First-principles data

Q: What does rev-vdW-DF2 give for the sublimation Cu(OAc)(s) → Cu(OAc)(g) (chain structure, space group P21/m, 4 formula units per primitive cell) (remark: this method missed its lab check on differences between like compounds; probably too high, as the crystal has no thermal expansion or disorder; a free molecule has an imaginary mode)?
A: The molar sublimation entropy Δ_subS_m(298 K, 1 bar) is 201 J/(mol K).

Task: estimate the optB88-vdW//rev-vdW-DF2 result for the reaction CH3NH2* → CH3* + NH2* on N/Ti-terminated TiN(100) (remark: not checked against measurements).
Answer: energy of reaction with all species adsorbed separately 0.15 eV

Q: What does ωB97M-V/SMD//B3LYP-D4 with 12 explicit outer waters give for aqueous C4H3O5³⁻ (singlet; ligand, in any protonation state: L-malate)?
A: The mean total intrinsic atomic orbital (IAO) charge of the outer-shell waters is -1.01 e.

Task: estimate the transition-state theory on HSE06-D3(BJ)//r2SCAN+rVV10 result for the reaction SiH2Cl* + H* → SiH2* + HCl(g) (elimination from an adsorbed fragment; the group's Cl leaves with the other site's H) at an atom of a step's edge and the lower terrace's nearest (C-SiH2Cl and Si-H) on H-covered 4H-SiC(0001) with bilayer steps, apart from the reacting sites (in-plane supercell area 2.62 nm²) (remark: not checked against measurements; the reference surface relaxed to a lower form).
Answer: common logarithm of the reaction rate constant over the barrier (s⁻¹) at T = 1100 °C 5.1, common logarithm of the reaction rate constant over the barrier (s⁻¹) at T = 1350 °C 6.5 and common logarithm of the reaction rate constant over the barrier (s⁻¹) at T = 1600 °C 7.5

Task: estimate the PBE0-D3(BJ)//ωB97X-D3(BJ) result for the gas-phase dissociation InF3(OMe2) → InF3 + Me2O (remark: not checked against measurements).
Answer: D_0 1.12 eV

Q: What does ωB97M(2)//PBE0-D3(BJ) give for the gas-phase reaction HfF3Cl → HfF3 + Cl (remark: not checked against measurements)?
A: The BDE at 298 K is 507.7 kJ/mol.

Task: estimate the r2SCAN ΔSCF on r2SCAN+rVV10 geometries result for an O atom (bonded to C; O-C 1.16 Å; one of 2 alike) of gaseous dicobalt octacarbonyl (Co2(CO)8) (isolated-molecule calculation).
Answer: O 1s XPS binding energy on the vacuum scale with single-line experimental calibration 538.81 eV, O 1s chemical shift referenced to the oxygen atom bonded to 2 H in the free H2O molecule -1.09 eV, initial-state term of ΔEB(O 1s) relative to O attached to 2 H in H2O gas 1.77 eV and final-state contribution to the O 1s core-level shift relative to O bonded to 2 H in gas-phase H2O -2.86 eV

Q: What does binary-encounter-Bethe (BEB) theory on Hartree-Fock orbitals with an ωB97M-V threshold give for gaseous HfCl4(OMe2) (name: tetrachloro(dimethyl ether)hafnium) (remark: not checked against measurements; Hartree-Fock's electronic state may differ from DFT's)?
A: The maximum of the total ionization cross section σ_ion(E) for electron collisions is 22.3 Å² and the electron energy E_max at peak ionization cross section is 75 eV.